Computed values

1. chalcopyrite copper indium telluride, [100] axis strained uniaxially by -3%: PET-OMAD-S (machine-learned potential) energy relative to the unstrained cell 2.392 meV/atom, uniaxial stress, positive in tension -0.817 GPa
2. VFeB2 (space group Amm2), at 10 GPa: DFT (PBEsol) net magnetic moment 0.4 μB/atom
3. hexagonal Sc$_{3}$Pd$_{2}$Al$_{3}$Si (space group P$\bar{6}$2m): PBEsol+DMFT largest lasting moment of a d shell in the paramagnet 0.000 μB, largest instantaneous moment of a d shell 0.748 μB, mass enhancement of the quasiparticles 1.003
4. Mg2NiPd (space group Fm-3m), on the lattice of Mg2NiCu: LDA (VWN) net magnetic moment 0.0 μB/atom
5. orthorhombic SrLaPd$_{6}$Au$_{4}$ (space group Immm): HSE06 hybrid DFT volume 20 Å³/atom
6. hexagonal close-packed lead: DFT (PBEsol) (remark: without LO-TO splitting) highest zone-center phonon frequency 73 cm-1
7. rhombohedral PbSn$_{4}$S$_{5}$ (space group R$\bar{3}$m): r2SCAN meta-GGA (remark: without LO-TO splitting) highest zone-center phonon frequency 232 cm-1
8. rhombohedral Pb$_{5}$S$_{2}$Se$_{2}$Te (space group R3m), [0001] axis strained uniaxially by +2%: AM05 volume 29 Å³/atom
9. orthorhombic Ti$_{3}$NiPd$_{2}$Ge$_{3}$ (space group Amm2), [100] axis strained uniaxially by +3%: MACE-MPA-0 (machine-learned potential) energy relative to the unstrained cell 4.942 meV/atom, uniaxial stress, positive in tension 3.592 GPa
10. hexagonal Cu$_{5}$Al (space group P$\bar{6}$2m): DFT (PBEsol) resistivity from phonons at 300 K (in the basal plane) 3.852 μΩ cm, resistivity from phonons at 300 K (along c) 2.974 μΩ cm, electron-phonon coupling constant λ 0.195, electrons' mean free path at 300 K 24.39 nm
11. monoclinic Sr$_{4}$CdHgAs$_{4}$ (space group Cm), under biaxial strain of +1% in the (001) plane, other dimensions fixed: DFT (PBEsol) lowest optical phonon at the zone centre (negative if imaginary) 48.84 cm⁻¹
12. tetragonal Rb$_{2}$TeBr$_{4}$ (space group I4/mmm): DFT (PBEsol) elastic constant C33 15.52 GPa, elastic constant C44 5.01 GPa, Poisson's ratio (Hill average) 0.256, longitudinal speed of sound in a polycrystal 2.130 km/s, transverse speed of sound in a polycrystal 1.221 km/s, elastic Debye temperature 119.9 K
13. orthorhombic TiV$_{2}$O$_{4}$ (space group Imma): HSE06 hybrid DFT (remark: without LO-TO splitting) highest zone-center phonon frequency 740 cm-1
14. tetragonal TaCu (space group P4/nmm): DFT (PBEsol) volume 15 Å³/atom
15. cubic AlNbO$_{4}$ (aluminum niobate) (space group F$\bar{4}$3m), at the lattice parameters of AlVO$_{4}$: HSE06+BSE binding energy of the lowest direct exciton 2.338 eV, energy of the lowest bright exciton 4.579 eV, refractive index at 589 nm with excitons 1.628
16. trigonal Sn$_{3}$Pt$_{2}$S$_{8}$Se$_{2}$ (space group P3m1), [11$\bar{2}$0] axis strained uniaxially by -1.5%: PET-OMat-S+D3(BJ) (machine-learned potential) energy relative to the unstrained cell 1.746 meV/atom, uniaxial stress, positive in tension -1.831 GPa
17. monoclinic Sr$_{3}$Ca$_{2}$ZnN$_{3}$Cl$_{3}$ (space group Cm): HISS (remark: doubtful: it includes the strain energy of another functional's geometry) energy of mixing from SrCaNCl and SrZnNCl in the R3m structure -54.53 meV/atom
18. Ta2V3Mn (space group R-3m): LDA (VWN) density of states within about 0.2 eV of the Fermi level 0.485 states/eV per atom
19. InGaAl₂N₄ (space group P4̄2m, No. 111), +2.4% biaxial strain in the (110) plane, other dimensions held: HSE06 hybrid DFT calculated smallest direct gap 2.719 eV
20. tetragonal MgZr$_{3}$ (space group I4/mmm), (001) plane strained biaxially by +0.75%: r2SCAN+D3(BJ) mean Fermi velocity 2.454 10⁵ m/s, energy relative to the unstrained cell 1.069 meV/atom, mean in-plane stress, positive in tension 1.082 GPa
21. rhombohedral F (fluorine) (space group R$\bar{3}$m), at 1 GPa: HSE06+D3 (remark: doubtful: two programs disagree under rVV10) calculated smallest direct gap 5.891 eV
22. tetragonal NiAg$_{2}$In (space group I4/mmm): r2SCAN+rVV10 (remark: doubtful) mean Fermi velocity 8.763 10⁵ m/s
23. cubic RhSn$_{2}$ (space group Fm$\bar{3}$m), (001) plane strained biaxially by -2%: N12 lowest optical phonon at the zone centre (negative if imaginary) 138.8 cm⁻¹
24. KGaO2 (space group I-42d): DFT (PBEsol) (remark: without LO-TO splitting) highest zone-center phonon frequency 746 cm-1